DFT results

(101) surface of α-cristobalite SiO2 with a single-silanol density of 4.9 nm⁻², Si atom (in F2Si; bonded to 2 F, and to O and Si of the surface) of reacted SiF2 (turned into F2HOSi (with OH from the slab, on Si)), surface concentration Γ = 0.61 nm⁻² | r2SCAN on r2SCAN+rVV10 geometries (remark: other products may be lower) | Bader effective charge of silicon in the ground state 2.29 e | final-state Bader charge of Si, including the core-hole charge 2.20 e | screening electrons gained by the adsorbate with the core hole (Bader count, which overstates charge transfer) 0.83
unpassivated silicon (100) in the p(2×2) tilted-dimer structure, Si atom (in C3H9Si; bonded to 3 C, and to Si of the surface) of reacted SiMe3(NHSiMe3) (split into C3H9Si (on Si) and C3H10NSi (on Si)), surface concentration Γ = 0.85 nm⁻² | r2SCAN on r2SCAN+rVV10 geometries (remark: other products may be lower) | Bader effective charge of silicon in the ground state 2.34 e | final-state Bader charge of Si, including the core-hole charge 0.97 e | screening electrons gained by the adsorbate with the core hole (Bader count, which overstates charge transfer) 1.01